DFT results

clean copper (111) surface, full inhibitor layer of butanethiol (bound by BuSH → C4H9S* + ½ H2), 1.48 nm² supercell, coverage of 6.1 molecules/nm² by r2SCAN+rVV10 → average S-Cu distance in the surface bonds 2.31 Å, mean Bader charge of the largest adsorbed fragment of a molecule -0.42 e, dipole moment change per cell with respect to the uninhibited surface (positive end outward = positive) 1.61 e Å